Crystal & Space group & System & Functional & Remark & Result \\
\hline
cleavage of the Si–O bond in SiH(CH3)2-OSiH3 (a model cluster for a silylated oxide or low-k dielectric) by aqueous HF2⁻ & - & associative pathway, 3 additional explicit waters, etchant concentration 1 mol/L & PBE0-D3(BJ)/SMD//B3LYP-D4 & this method missed its lab check; the change with temperature is unreliable & log10 of the per-bond transition state theory rate in s⁻¹ at 80 °C in 1 M etchant -0.9 \\
Sb-doped GaN (P63mc, 1.39% of N sites substituted, 6.1×10²⁰ cm⁻³) & - & periodic charge-neutral doping, pristine r2SCAN lattice constants & r²SCAN & not checked against measurements & mean stress-free linear lattice strain 0.491 %; stress-free strain along c 0.531 %; strain normal to the c axis if the cell were allowed to relax 0.471 %; dopant-induced linear strain normalized to dopant density 8.05 Å3; calculated Eg(strained) − Eg(unstrained) for the dopant-induced lattice strain alone -0.101 eV \\
α-Al2O3 & R-3c, No. 167 & Ga(Al)–Ga(Al) pair, charge +1, spin 1/2, about C1 symmetry, nucleus: O with 4 Al at 1.89 to 2.08 Å, 2.42 Å from the atom with the most spin & PBEsol on HSE06 geometries & - & isotropic hyperfine interaction with the oxygen-17 nucleus -16.9 MHz; ¹⁷O dipolar hyperfine coupling T (A∥ = a_iso + 2T) -37.2 MHz; CQ(¹⁷O) -2.14 MHz; integrated spin magnetization in the atom's Voronoi volume 0.232 electrons \\
silicon (100)-(2×1) with a single chlorine on each dimer atom & - & etch step Cl(g) → Cl (on its neighbour Si), with the surface's C-Si (the named bond) parted (the first reaction of Cl• near the C-Si dimer bond of (*Si)2(*SiCl)CCl; C in place of the reacting Si atom), 1.18 nm² supercell & HSE06-D3(BJ)//r2SCAN+rVV10 & this method missed its lab check on barriers; another bond may react more easily; semilocal DFT tends to lower or remove radicals' barriers; the etchant has already bound at the start; the saddle may be that of another motion; without the halogen atom's spin-orbit coupling & transition-state energy relative to the separated reactants -0.20 eV \\
amorphous InGaZnO4 with an amorphous Al2O3 overlayer & - & Zn atom (bonded to 1 H at 1.63 Å and 3 O at 1.97 to 2.03 Å; bonded to the added H; 5.9 Å into the amorphous InGaZnO4 from the interface) at an O vacancy with added 2 H (charge +2; 6.8 Å into the amorphous InGaZnO4 from the interface) in a stack & HSE06 & one small model of the interface; includes a wider rearrangement of the stack; atoms move off their sites & net charge on Zn from ground-state IAO population analysis 1.49 e \\
O at the Σ11 (113)[1-10] symmetric tilt grain boundary of fcc Au & - & A = 0.71 nm² per solute & r²SCAN & this method missed its lab check & ΔE_seg for the lowest-energy segregation site, bulk Au interstitial reference (negative = attractive) -0.32 eV \\
antiferrodistortive SrTiO3 & - & Pt(Ti), charge +1, spin 1/2, about C1 symmetry, nucleus: Sr with 12 O at 2.64 to 2.86 Å, 3.38 Å from the atom with the most spin & r2SCAN on HSE06 geometries & some of the distortion may be the host's own; the isotropic part lacks core polarization & isotropic hyperfine interaction constant A_iso for ⁸⁷Sr -1.16 MHz; ⁸⁷Sr anisotropic hyperfine coupling b (A∥ = a + 2b) -0.35 MHz \\
TS for the homogeneous vapor-phase exchange of ligands that converts TiF4 and SiCl(CH3)3 into TiClF3 and SiF(CH3)3 & - & singlet pathway & ωB97X-D3(BJ) & - & forming Si–F bond length 1.93 Å; Si–F Mayer bond order (forming bond) 0.46 \\
gas-phase protolysis NbH3Cp2 + HI → NbH2Cp2I + H2 & - & - & transition-state theory with Eckart tunneling on ωB97M-V//ωB97X-D3(BJ) & this method missed its lab check on rates & log10(k∞/cm³ molecule⁻¹ s⁻¹) at 100 °C -18.7; log10(k∞/cm³ molecule⁻¹ s⁻¹) at 200 °C -17.3; log10(k∞/cm³ molecule⁻¹ s⁻¹) at 300 °C -16.4; log10(k∞/cm³ molecule⁻¹ s⁻¹) at 400 °C -15.8 \\
amorphous Ga-Zn-O with Ga:Zn = 1:5 & - & O atom (bonded to 1 Ga and 2 Zn; 3.61 Å from the defect) at an O vacancy (charge 0; the missing O was bonded to 1 Ga and 3 Zn; nearest metals Ga at 1.4 Å, Zn at 1.7 Å, Zn at 2.0 Å, Zn at 2.3 Å and Zn at 3.4 Å) & HSE06 on r2SCAN geometries & such values missed their lab check; a learned potential made the glass & ¹⁷O C_Q 5.24 MHz \\
PtAl2 & Fm-3m & fluorite-type structure, under a constant hydrostatic pressure of 8 GPa, in tension along [100], other stresses relaxed, stress and strain counted from the hydrostatic state & r²SCAN & - & min. phonon freq. (7.5% tensile strain, small-supercell q-points, excl. Γ acoustic modes, imaginary if < 0) 1.31 THz \\
BAs & F-43m, No. 216 & [211] tensile deformation with full transverse and shear relaxation & r²SCAN & - & strain perpendicular to both the pulling direction and [01-1] at 15% axial extension -1.2 %; strain perpendicular to both the pulling direction and [01-1] at 16.2% axial extension -1.2 %; strain perpendicular to both the pulling direction and [01-1] at 17.5% axial extension -1.3 %; strain perpendicular to both the pulling direction and [01-1] at 18.1% axial extension -1.3 %; strain perpendicular to both the pulling direction and [01-1] at 18.8% axial extension -1.3 %; strain perpendicular to both the pulling direction and [01-1] at 20% axial extension -1.2 % \\
Ta2AlC & P6_3/mmc, No. 194 & chlorine interstitial migration & r²SCAN & not checked against measurements & Em (3D diffusion, without ZPE) 6.48 eV; ZPE-corrected migration barrier for 3D diffusion 6.49 eV \\
alpha-quartz SiO2 & P3_221, No. 154 & Ge(Si)–Na(i) pair, μ_tot(q = +1) = 0 μB, μ_tot(q = 0) = 1 μB, q = +1 in a metastable atomic configuration & HISS & one charge is never the lowest (negative U); one vibration describes it poorly; such values missed their lab check & Huang–Rhys factor in charge state +1, starting from the geometry of charge state 0 130; effective vibrational energy ħΩ of the charge +1 state along the +1/0 configuration coordinate 22 meV; effective vibrational energy ħΩ of the charge 0 state along the +1/0 configuration coordinate 28 meV; emission linewidth at 0 K for hole capture by the 0 charge state 0.67 eV \\
Pd2Si & P-62m, No. 189 & indium diffusing by the vacancy mechanism, Pd-site substitutional–vacancy pair, vacancy also on the Pd site & optB86b-vdW on r2SCAN geometries & not checked against measurements; activation energies built on it missed their lab check & in-plane migration barrier, (001) plane 1.29 eV; Em (3D), upper bound 1.68 eV; peak energy of the highest impurity–vacancy exchange step, measured from the most strongly bound impurity–vacancy pair 1.29 eV \\
bixbyite Y2O3 & - & Zr(Y), charge -1, on the Y site with 6 O at 2.25 to 2.33 Å, atom: Zr with 6 O at 2.11 to 2.74 Å, part of the defect & HSE06 ΔSCF on r2SCAN geometries & such values missed their lab check, which had only other elements & ΔEB(Zr 3d) relative to Zr_Y (q = +1) -2.31 eV \\